Simulation summary

r²SCAN gives the (001) surface of Yb2Zn3Ge3 in C2/m (ending in Yb over Zn) a mean in-plane tensile surface stress of 1.5 N/m.
r2SCAN+rVV10 with HSE06 band edges gives the La_Hg defect in BeHgTe2 in I-42d, No. 122 (under the most favorable growth conditions for the defect) (remark: further charges may be stable) a ΔHf (EF = E_VBM + Eg/2) of 2.23 eV.